DFT results

SiO adsorbed on the Mo(110) surface | rev-vdW-DF2 | shortest bond from adsorbate O to surface Mo: 2.14 Å | shortest bond from adsorbate Si to surface Mo: 2.48 Å | O-Si bond length within the adsorbate: 1.74 Å